With r²SCAN with spin-orbit coupling, ΔSCF scaled to measurement, we obtain for orthorhombic LaO4Ta an energy of Bi³⁺'s A band in absorption of 4.11 eV.